Simulation summary

first transition state in the aqueous oxidation of the Si-Si bond of Si(OH)-Si under the dimer of a nine-atom cage cut from Si(100) and capped with H (a cluster model of silicon) by peracetic acid, 3 further explicit waters, etchant at 1 mol/L, multistep oxidation; at this point: Si-O forms and 2 H transfers
functional: ωB97M-V/SMD//B3LYP-D4
Wiberg bond index of the Si–Si bond to the leaving group: 0.87
IAO partial charge of the central Si: 0.72 e
charge of the departing Si atom in the intrinsic atomic orbital basis: 0.15 e
Si-O Wiberg bond order (forming bond): 0.36

CoAl in Pm-3m, free-standing 0.78 nm diameter [100] nanowire, 12 atoms per repeat, as Al6Co6
functional: r2SCAN on rescaled PBEsol geometries
remark: this method missed its lab check on elements' work functions
Φ: 4.32 eV

gas-phase dissociation SiCl3(NMe2)⁻ → SiCl2(NMe2) + Cl⁻
functional: ωB97M-V//ωB97X-D3(BJ)
remark: not checked against measurements
D(0 K): 1.40 eV

self-trapped holes (a peroxide at charge +2) in amorphous Ga-Zn oxide (Ga:Zn = 1:1), on atoms within a few Å of an O site at the top of the valence band, originally bonded to Zn at 1.86 Å, Ga at 1.97 Å, Zn at 2.01 Å, Zn at 2.01 Å
functional: HISS
remark: a learned potential made the glass; not checked against measurements, and a related check on crystals missed; one site in one model
E_c − ε(2+/0): 2.22 eV
ε(2+/0) − E_v: 1.24 eV

MoOI adspecies on the Si termination of tetragonal MoSi2(112)
functional: r2SCAN+rVV10//rev-vdW-DF2
remark: the same calculation in rev-vdW-DF2 missed its lab check
adsorption energy E_ads (negative = bound): -5.97 eV
E_form using solid Mo and HI, H2O and H2 gases as references: -2.73 eV

gas-phase dissociative electron attachment e⁻ + GeMe(OH) → Ge(OH)⁻ + CH3
functional: r2SCAN-D4//ωB97X-D3(BJ)
remark: not checked against measurements
thermodynamic threshold energy at 0 K: 1.86 eV

gaseous InMeCl⁻, anion of: chloro(methyl)indium
functional: ωB97M-V//ωB97X-D3(BJ)
multiplicity of the electronic ground state: 1

bare hexagonal La2O3(0001) surface, C atom (in C3H9Si; bonded to 3 H and Si; one of 2 alike) of the adsorbed product of the step SiMe3(NMe2) → SiMe3* + NMe2*, surface coverage 0.83 nm⁻²
functional: PBEsol ΔSCF on r2SCAN+rVV10 geometries
remark: its lab check passed, but had no case like this; the product may have lower forms; a little less sure, as it converged slowly
C 1s BE (vs. E_vac of the adsorbate-free surface, one-point calibration to experiment): 288.91 eV

rhombohedral perovskite lanthanum aluminium oxide, complex formed by the H interstitial and F incorporated on the O sublattice, lowest-energy structure taken separately for each charge
functional: HSE06
remark: rough, as the host's stress is far from linear; the pair may not be bound; it may have changed its form; not checked against measurements
strain-induced shift in formation energy for the lowest-energy defect orientation, uniaxial stress along [100], -1% strain, q = +2, E_F = E_VBM: 106 meV

clean Ru(0001), C atom (bonded to 3 H and C) of intact adsorbed EtI, surface coverage 0.99 nm⁻²
functional: r2SCAN on r2SCAN+rVV10 geometries
remark: at best metastable, as a reacted form is lower
initial-state Bader charge of C (no core hole): -0.04 e
Bader charge of C with the core hole (hole charge included): -1.13 e
gain in QTAIM electron population of the adsorbate due to the core hole (exaggerates the charge transfer): 0.56

amorphous MoO3 with 4.1 OH/nm² (model of the native oxide on Mo), MoCl5 adsorbed, 1.46 nm² periodic slab model
functional: transition-state theory on rev-vdW-DF2//r2SCAN+rVV10
remark: not checked against measurements; one patch of a glass that a learned potential made
Arrhenius activation energy of molecular desorption at 250 °C: 0.91 eV
lg(k_des/s⁻¹), molecular desorption, T = 150 °C: 6.6
lg(k_des/s⁻¹), molecular desorption, T = 250 °C: 8.7
lg(k_des/s⁻¹), molecular desorption, T = 350 °C: 10.1
lg(k_des/s⁻¹), molecular desorption, T = 450 °C: 11.1

unsupported 7-cation-layer HfO2 (011) slab cleaved from the monoclinic P21/c phase, clean slab
functional: r2SCAN+rVV10
remark: not checked against measurements
mean M–(μ_2-O) bond distance on the face with the lower vacuum energy level: 1.97 Å
average Bader charge of O bonded to 2 cations at the surface with the lower vacuum level: -1.22 e
mean M–(μ_3-O) bond distance on the face with the lower vacuum energy level: 2.11 Å
average Bader charge of O bonded to 3 cations at the surface with the lower vacuum level: -1.32 e

BPSG with an atomic ratio B:P:Si = 3:2:14 (modeled as Si28B6P4O75), reaction P-O + HF → P-F + H-O of one molecule with one P-O bond, mean of representative bonds, n = 3
functional: r2SCAN on r2SCAN+rVV10 geometries
remark: the same calculation in r2SCAN+rVV10 missed its lab check on reaction energies; the glass is a bond-switching model
reaction energy ΔE referenced to the isolated molecule and the bare glass, negative if favorable: 0.04 eV

gas-phase dissociative electron attachment e⁻ + CF3C≡CF → C3F3 + F⁻, parent molecule: tetrafluoropropyne
functional: CCSD(T)//ωB97X-D3(BJ)
remark: not checked against measurements
thermodynamic threshold energy at 0 K: 1.67 eV

Nb (columbium) in Im-3m, free-standing (100) nanofilm (thickness 2.99 nm), 18-atomic-layer-thick film
functional: PBEsol + non-self-consistent spin-orbit coupling on rescaled r2SCAN geometries
g(E_F), electronic density of states per atom at the Fermi level: 1.30 states/(eV atom)

gaseous ZnH(hmds), name: (bis(trimethylsilyl)amido)hydridozinc
functional: ωB97M-V//ωB97X-D3(BJ)
remark: not checked against measurements
vertical ionization energy: 8.53 eV
IE_ad: 8.06 eV

non-polar orthorhombic (Pbcn) HfO2 with Y on 6.25% of the cation sites and Ta on 6.25% of the cation sites, stress-free, one quasi-random Hf28Y2Ta2O64 cell
functional: r2SCAN+rVV10
mean Y charge state from Bader partitioning, positive for electron loss: 2.26 e
mean Hf charge state from Bader partitioning, positive for electron loss: 2.74 e
mean Ta charge state from Bader partitioning, positive for electron loss: 3.05 e
mean O charge state from Bader partitioning, positive for electron loss: -1.36 e

(0001) surface of β-Si3N4 with NH2 and NH coverages of 6.0 and 6.0 nm⁻², Si atom (in ClH7HfN3Si; bonded to 2 H, 2 N and Cl) of the adsorbed product of the step Hf-N-H* + SiH2Cl2 → Hf-N-SiH2Cl* + HCl (earlier: HfCl4 binds at N-H and loses Cl as HCl, then NH3 replaces the grafted group's Cl with NH2, releasing HCl (three times)), surface coverage 0.67 nm⁻²
functional: r2SCAN ΔSCF on r2SCAN+rVV10 geometries
remark: its lab check passed, but had no case like this; the product may have lower forms
Si 2p3/2 BE (vs. E_vac of the adsorbate-free surface, one-point calibration to experiment): 104.03 eV
Si 2p3/2 CLS relative to the substrate component: -0.64 eV
initial-state contribution to the Si 2p3/2 core-level shift relative to the substrate peak: -1.03 eV
final-state (screening) contribution to the Si 2p3/2 binding energy shift from the substrate line: 0.39 eV

isolated neutral B–Pd atom pair, ΔE = E_pair − ΣE_atom, lowest electronic state identified
functional: scalar-relativistic CCSD(T)
remark: not checked against measurements
interaction energy at a separation of 0.125 Å: 10506.5 eV
interaction energy at a separation of 0.15 Å: 7617.6 eV
interaction energy at a separation of 0.2 Å: 4503.9 eV
interaction energy at a separation of 0.25 Å: 2873.8 eV
interaction energy at a separation of 0.3 Å: 1890.4 eV
interaction energy at a separation of 0.35 Å: 1283.7 eV

clean (2×2)-reconstructed GaAs(111)B surface, reaction In(CH3)3(g) → In(CH3)2* + CH3* (dissociative adsorption) at two atoms of one trimer (bare As and bare As), 1.66 nm² simulation cell
functional: r2SCAN+rVV10
remark: not checked against measurements; other bonds change too
reaction energy ΔE, separated reactants → product: -0.01 eV

gaseous SnF
functional: PBE0-D3(BJ)
remark: spin-orbit coupling is treated only roughly
molecular dipole moment: 2.61 D
HOMO level: -4.91 eV
theoretical HOMO-LUMO energy gap: 1.87 eV
zero-point vibrational energy (ZPVE): 3.5 kJ mol⁻¹
standard absolute molar entropy, 298 K: 242 J/(mol K)
harmonic wavenumber of the most intense infrared absorption: 578 cm^-1

elementary step CH2CHCHCH2* + O* → CH2CHCHCH* + OH* on Rh(111)
functional: harmonic transition-state theory on rev-vdW-DF2
remark: this method missed its lab check on barriers
base-10 logarithm of the per-site forward rate constant in s⁻¹ at 200 °C and unit coverages: -0.1
base-10 logarithm of the per-site forward rate constant in s⁻¹ at 300 °C and unit coverages: 2.2
base-10 logarithm of the per-site forward rate constant in s⁻¹ at 400 °C and unit coverages: 3.9
base-10 logarithm of the per-site reverse rate constant in s⁻¹ at 300 °C and unit coverages: 3.4

YF3(010), reaction Y* + 3 F* + CH3OH(g) → Y vacancy + YF2(OCH3)(g) + HF(g) at a top Y atom (originally bonded to 8 F), 1.66 nm² cell
functional: RPBE//r2SCAN+rVV10
remark: r2SCAN+rVV10 missed its lab check on which materials etch
overall ΔE per removed atom: 4.10 eV

gaseous Hf(CH3CH2NCH3)4
functional: ωB97X-D3(BJ)
μ: 0.20 D